Calculated properties

With r2SCAN+D3(BJ), we obtain for C6I2N4S2 in P21/c (at 6 GPa) a volume of 14.2 Å³/atom.
Calculations on ordered Ta₀.₅Nb₀.₅W in Pmmm (+3% equibiaxial strain in (001)) with GGA-PBEsol yield a volume of 16.9 Å³/atom.
With PET-OMat-S (machine-learned potential), we obtain for Ta₂VScO₈ in P2 (+1.5% equibiaxial strain in (001)) an energy relative to the unstrained cell of 4.742 meV/atom and a mean in-plane stress, positive in tension of 4.279 GPa.
With GFN1-xTB (tight binding), we obtain for Al₄Ga₂P₃As₃ in Pm (-1.5% equibiaxial strain in (001)) an energy relative to the unstrained cell of 4.538 meV/atom and a mean in-plane stress, positive in tension of -2.276 GPa.
With N12, we obtain for C₆N₁₂O₁₆ in P2₁/c (at 2 GPa) a computed band gap of 2.66 eV.
With N12-SX, we obtain for ordered Sr₀.₅Ca₀.₅Ni₄Sn₂ in I422 a computed band gap of 0.00 eV.
With HSE06 hybrid DFT, we obtain for NbYS₄ in I4₁/a a computed band gap of 1.73 eV.
Calculations on CdCa₂O₃ in Immm with r2SCAN meta-GGA (remark: doubtful) yield a hole mass (harmonic mean over directions) of 1.165 m_e.
Calculations on Nb₉Ti in P4/mmm with MACE-MPA-0 (machine-learned potential) (remark: without LO-TO splitting) yield a top optical phonon of 211 cm-1.
Calculations on Pd₄W₃V₅ in I4mm (I4mm ordered phase, 67% dissimilar pairs) with HISS yield a density of states within about 0.4 eV of the Fermi level of 0.472 states/eV per atom.
With r2SCAN meta-GGA, we obtain for Nb3Cr3Ge2 in R32 a density of 8.346 g/cm³, a mean distance to the nearest neighbour of 2.495 Å, a lattice constant a of 6.881 Å, a lattice constant c of 8.442 Å and a mean distance from the Nb site to its 14 nearest neighbours of 2.834 Å.
With PBE0, we obtain for Li₂GeBr₄ in I4/mmm a volume of 29.9 Å³/atom.